the reaction Ti(C6H6)2(g) + 2 SiH3Cl(g) → TiSi2(s) + 2 C6H6(g) + 2 H2(g) + 2 HCl(g) by optB88-vdW//rev-vdW-DF2 (remark: this method missed its lab check, putting depositions too far uphill) => ΔE$_{rxn}$ (electronic) -0.08 eV, ΔG$_{rxn}$ (200 °C, each gas at 1 bar) -1.77 eV, ΔG$_{rxn}$ (300 °C, each gas at 1 bar) -2.11 eV, ΔG$_{rxn}$ (400 °C, each gas at 1 bar) -2.45 eV
reaction Ir(CH2CHCH2)(CO)3(g) + 17/2 O3(g) → Ir(s) + 3 CO2(g) + 3 CO(g) + 17/2 O2(g) + 5/2 H2O(g) by r2SCAN+rVV10//rev-vdW-DF2 (remark: this method missed its lab check, putting depositions too far uphill) => ΔE$_{rxn}$ (electronic) -31.17 eV, ΔG$_{rxn}$ (200 °C, each gas at 1 bar) -36.20 eV, ΔG$_{rxn}$ (300 °C, each gas at 1 bar) -37.25 eV, ΔG$_{rxn}$ (400 °C, each gas at 1 bar) -38.28 eV
reaction 2 MoOCl4(g) + 4 SiH3Cl(g) → MoSi2(s) + MoO2Cl2(g) + 2 SiCl2(g) + 3 Cl2(g) + 6 H2(g) by rev-vdW-DF2 (remark: this method missed its lab check, putting depositions too far uphill) => ΔE$_{rxn}$ (electronic) 7.06 eV, ΔG$_{rxn}$ (200 °C, each gas at 1 bar) 3.30 eV, ΔG$_{rxn}$ (300 °C, each gas at 1 bar) 2.60 eV, ΔG$_{rxn}$ (400 °C, each gas at 1 bar) 1.89 eV
reaction ZrSi2(s) + SiCl4(g) → 3 Si(s) + ZrCl4(g) by RPBE//rev-vdW-DF2 (remark: this method missed its lab check, putting depositions too far uphill) => ΔE$_{rxn}$ (electronic) -0.86 eV, ΔG$_{rxn}$ (200 °C, each gas at 1 bar) -0.99 eV, ΔG$_{rxn}$ (300 °C, each gas at 1 bar) -1.02 eV, ΔG$_{rxn}$ (400 °C, each gas at 1 bar) -1.05 eV
the reaction HfF4(g) + 3 SiH3N(CH3)2(g) → HfSi(s) + 3 CH3NCH2(g) + 2 SiF2(g) + 6 H2(g) by rev-vdW-DF2 (remark: this method missed its lab check, putting depositions too far uphill) => ΔE$_{rxn}$ (electronic) 6.83 eV, ΔG$_{rxn}$ (200 °C, each gas at 1 bar) 1.82 eV, ΔG$_{rxn}$ (300 °C, each gas at 1 bar) 0.94 eV, ΔG$_{rxn}$ (400 °C, each gas at 1 bar) 0.05 eV
reaction 1/2 [Cu(iPr-amd)]2(g) + [Al(CH3)2Cl]2(g) → Cu(s) + Al(iPr-amd)Cl2(g) + Al(CH3)3(g) + CH3(g), iPr-amd: N,N'-diisopropylacetamidinate by rev-vdW-DF2 (remark: this method missed its lab check, putting depositions too far uphill) => ΔE$_{rxn}$ (electronic) 1.10 eV, ΔG$_{rxn}$ (200 °C, each gas at 1 bar) -0.25 eV, ΔG$_{rxn}$ (300 °C, each gas at 1 bar) -0.50 eV, ΔG$_{rxn}$ (400 °C, each gas at 1 bar) -0.75 eV
reaction Al(CH3CH(CH2)CH3)3(g) + Ru(EtCp)2(g) → RuAl(s) + 3 CH3C(CH2)CH3(g) + 14/3 CH3CCH(g) + 7/6 H2(g) by r2SCAN+rVV10//rev-vdW-DF2 (remark: this method missed its lab check, putting depositions too far uphill) => ΔE$_{rxn}$ (electronic) 9.86 eV, ΔG$_{rxn}$ (200 °C, each gas at 1 bar) 3.43 eV, ΔG$_{rxn}$ (300 °C, each gas at 1 bar) 2.25 eV, ΔG$_{rxn}$ (400 °C, each gas at 1 bar) 1.08 eV
reaction MoOCl4(g) + 4/3 NH3(g) → Mo(s) + 1/6 N2(g) + NO(g) + 4 HCl(g) by rev-vdW-DF2 (remark: this method missed its lab check, putting depositions too far uphill) => ΔE$_{rxn}$ (electronic) 5.29 eV, ΔG$_{rxn}$ (200 °C, each gas at 1 bar) 3.04 eV, ΔG$_{rxn}$ (300 °C, each gas at 1 bar) 2.65 eV, ΔG$_{rxn}$ (400 °C, each gas at 1 bar) 2.27 eV